DFT results

Within PBE0-D3(BJ)//ωB97X-D3(BJ), the gas-phase dissociative ionization e⁻ + In(OH)(Me-amd)2 → In(Me-amd)2 + OH⁺ + 2 e⁻ (Me-amd: N,N'-dimethylacetamidinato) (remark: not checked against measurements) is found to have a thermochemical reaction threshold ΔE(0 K) of 16.74 eV. the gas-phase dissociative electron attachment e⁻ + Zr(SiMe3)(OMe)3 → Zr(SiMe3)(OMe)2 + OCH3⁻ was studied in B2GP-PLYP-D3(BJ)//ωB97X-D3(BJ) (remark: not checked against measurements), where its thermochemical reaction threshold ΔE(0 K) equals 3.82 eV.